Simulation summary

Formula; Space group; Case; Functional; Result
VReFe4; F-43m, #216; -; PBEsol; formation energy -0.1 eV/atom
Sc3Fe2Cu; P4/mmm; -; r2SCAN; density of states within about 0.2 eV of the Fermi level 0.513 states/eV per atom
MnRh2In; P4/mmm, #123; biaxial ε∥ = +2%, (001) plane; r2SCAN; volume 16 Å³/atom
Ti2RuNiBi2; I-42d, #122; -; r2SCAN; electron effective mass 0.93 m_e
MgSc2SnO6; R3; -; SevenNet-l3i5 (machine-learned potential); bulk modulus 155 GPa
Hg3Zn3Se4Te2; P3m1, #156; -; r2SCAN; volume 28 Å³/atom
Nb2MoO8; Cmm2, #35; -3.6% uniaxial strain parallel to [010]; r2SCAN; volume 14 Å³/atom
K2FeRuO6; R3m, #160; -1% uniaxial strain parallel to [0001]; PBEsol; volume 13 Å³/atom